{"compound": "a free-standing (111) film of 5 cation layers cut from cubic (Fm-3m) ZrO2", "system": "with 1 HF taken up on each face per 45 Å² cell", "method": "one-shot HSE06 on r2SCAN+rVV10 orbitals and geometries", "remark": "not checked against measurements", "energy of the crystal that it was cut from relative to the bulk monoclinic (P21/c) phase [meV per cation]": 174.4}